| Crystal | System | Theory | Remark | Result |
|---|---|---|---|---|
| amorphous phase of WO3 | reaction W-O + HBr → W-Br + H-O of one molecule with one W-O bond, a single typical 1.91 Å bond between the attacked W (bound to 5 O) and the leaving O (bound to 2 W, bond angle 108°) | rev-vdW-DF2 on r2SCAN+rVV10 geometries | barely checked against measurements; a learned potential made the glass; its cells are open ones, with large voids; probably about 0.2 eV too low, to judge by coupled cluster on molecules; the search is unsure in glasses with a metal; the attacked bond doesn't fully break | TS energy (relative to the isolated molecule and bare glass) 0.25 eV; Ea (from the molecule's lowest state next to the bond) 0.80 eV |
| hydroxylated rutile-SnO2(110) carrying 4.7 terminal OH nm⁻² and 4.7 bridging OH nm⁻² | reaction OH* + AcOH → OAc* + H2O (surface group's replacement), 1.29 nm² surface cell | transition-state theory on HSE06-D3(BJ)//r2SCAN+rVV10 | not checked against measurements; sensitive to the slab's thickness | base-10 logarithm of the rate constant (s⁻¹) at 300 °C, with the adsorbed state as the initial state 3.1; base-10 logarithm of the rate constant (s⁻¹) at 400 °C, with the adsorbed state as the initial state 4.3 |